Computed values

formula & symmetry & case & functional & remark & close anti-site pair energy [eV] \\
\hline
tungsten mononitride (WN) & Pm-3m & N–W exchange defect, charge: 0 & r2SCAN meta-GGA & ends as another defect, in which an exchanged atom lies far from the site that it was given & 5.42 \\
Sc2C & P-3m1 & C and Sc on each other's sites, charge: 0 & r2SCAN meta-GGA & ends as another defect, in which an exchanged atom lies far from the site that it was given & 8.94 \\
In4As3P & P-43m & As and In on each other's sites, charge: 0 & r²SCAN+rVV10 & - & 3.01 \\
HfTi3Se & Pnma & Hf–Ti exchange defect, charge: 0 & r2SCAN meta-GGA & - & 0.64 \\
indium arsenide (InAs) & - & As–In exchange defect, charge: 0 & r²SCAN+rVV10 & - & 2.60 \\
Ti3Ru4Ge & Pmmm & Ge and Ti on each other's sites, charge: 0 & r2SCAN meta-GGA & - & -0.63 \\
xenotime yttrium phosphate & I4_1/amd & O–P exchange defect, charge: 0 & r2SCAN meta-GGA & ends as another defect, in which an exchanged atom lies far from the site that it was given & 13.69 \\